Computed values

Crystal & Space group & System & Functional & Remark & Result \\
\hline
diamond cubic elemental silicon & Fd$\bar{3}$m & Te substitutional (Te$_\text{Si}$), charge +1, 1 unpaired electron, no free-carrier scattering & r2SCAN + T-matrix and Boltzmann transport & this method missed its lab check on dopants that give free carriers; leaves out scattering by the defect's spin or reorientation; rough, as it's largely extrapolated to long waves; sensitive to a small gap between the defect's levels & lattice thermal conductivity at 300 K (1e21 defects/cm³) 19.5 W/(m K) \\
an N dangling bond (backed by two Si and one Ga) near the interface of Si3N4 on the polar faces of GaN & - & 1.1 Å into the amorphous Si3N4 from interface 1, the Ga face, (0001), of GaN against Si3N4, total charge 0, reaction: N• + H2 → N-H + H & r²SCAN & one path at one site in one model; the released atom ends up bonded, not free; not checked against measurements & forward barrier 0.19 eV \\
third transition state in the aqueous cleavage of the Ge-Ge bond of Ge(OGeH3)3-GeH3 (a cluster model of germanium under its native oxide) by water & - & 3 further explicit waters, in pure water, associative path; at this point: 2 H transfers & B3LYP-D4/C-PCM & - & Ge-Ge distance (bond to the leaving group) 4.047 Å; magnitude of the imaginary frequency 1336 cm-1 \\
Ge–Ge bond scission in the Ge model cluster GeH(GeH$_{3}$)(OH)–GeH$_{3}$ by F⁻(aq) & - & 3 further explicit waters, etchant at 1 mol/L, an alternative to the lowest path found, associative path & r2SCAN-D4/SMD//B3LYP-D4 & this method missed its lab check; rough, as a constrained structure stands in for a saddle; ωB97M-V's barriers for Ge and SiGe are far above those from measured etch rates & Gibbs energy barrier at 25 °C (largest rise from the reactants or any minimum reached first) 112.7 kJ/mol \\